Formula  Case  Method  Remark  Binding energy E_b of the carbon 1s level with respect to the vacuum level of the surface without adsorbates (calibrated to one measured line) [eV]
α-cristobalite SiO2(101) with 4.9 single silanols per nm²  C atom (in C7H5O2Ru; bonded to O and Ru; one of 2 alike) of the adsorbed product of the step O-H* + RuCpEt(CO)2 → O-Ru(C5H5)(CO)2* + C2H6, coverage 0.61 per nm²  r2SCAN ΔSCF on r2SCAN+rVV10 geometries  its lab check passed, but had no case like this; the product may have lower forms  293.51